Computed values

compound	space group	case	theory	remark	result
YTiSi2O7	C2	-	HSE06	-	lattice constant a 6.625 Å; lattice constant b 8.609 Å; lattice constant c 4.648 Å
MgHfN2	R-3m	Si substituting for N, 1 in 14	HSE06	doubtful: a hybrid seldom loses a moment, so this one has probably kept a false state from its start	calculated widest gap near the Fermi level 0.840 eV; calculated gap between filled and empty levels 0.000 eV; net spin moment of the cell 0.000 μB; largest spin moment on one atom 0.000 μB
BSe	-	neutral antisite boron on the selenium sublattice in a sheet, supercell of 36 atoms, under boron-rich conditions	LAK	doubtful: it includes the strain energy of another functional's geometry	formation energy 2.55 eV
ZrAg5	C2/m, monoclinic	(110) face, 11.0 Å thick film	r²SCAN	-	surface energy 1.35 J/m²
TiMn2S6	C2/m, monoclinic	sheet, 2 layers thick	r²SCAN	-	largest spin moment on one atom 3.065 μB
Li4Ti4Pt4AlGa3	I4mm, tetragonal	-	PBEsol	-	calculated band gap 0.00 eV
Mn2ZnC	R-3m, rhombohedral	(11-20) face, 7.0 Å thick film	PBEsol	-	mean distance to the nearest neighbour 2.051 Å; distance between the film's outermost nuclei 5.688 Å; shortest distance between two atoms 1.859 Å
Ni3GeSe4	I-42m	(100) surface, 8.1 Å film	vdW-DF-cx	-	calculated band gap 0.00 eV
TiTaSi	P31m, trigonal	neutral antisite titanium on the tantalum sublattice, 27-atom supercell, referenced to the pure elements	r²SCAN	-	formation energy -0.39 eV
CsInF3	R-3, rhombohedral	neutral fluorine vacancy defect, calculated in a cell of 30 atoms	r²SCAN	-	mean outward shift of the defect site's first shell of neighbours -0.312 Å; largest shift of a host atom 0.432 Å
BaZnAlSi2	I-4m2	(100) surface, 8.9 Å film	HSEsol	-	calculated band gap 0.00 eV
ZrIn2	I41/amd, tetragonal	(001) face, 6.8 Å thick film	HSE06	-	work function 3.91 eV
Mn3Co5Ni2	P4/mmm, tetragonal	-	r²SCAN	not the ground state	density of states within about 0.2 eV of the Fermi level 0.730 states/eV per atom; spin polarisation near the Fermi level -31.25 %; largest spin moment on one atom 3.451 μB
NiFe	-	(110) film, ≈9-Å-thick layer, film plane {100} in the underlying cubic frame	PBEsol	-	lattice constant a 3.501 Å; lattice constant b 3.542 Å; mean distance to the nearest neighbour 2.438 Å; height between the outermost atoms 6.925 Å
V4Au2CN	P-3m1, trigonal	boron on the carbon site, 1 out of 4	r²SCAN	-	density of states within about 0.4 eV of the Fermi level 0.661 states/eV per atom
Mg2HgZnS4	I-42m	(100) surface, 8.5 Å film	HISS+SOC	doubtful: it includes the strain energy of another functional's geometry	surface energy 1.09 J/m²